r²SCAN run on Co2Ni3Ir [Cmmm] finished: absolute value of eQV_zz/h at the iridium nucleus = 43.4 MHz, position of the highest-frequency peak in the iridium NQR spectrum = 21.7 MHz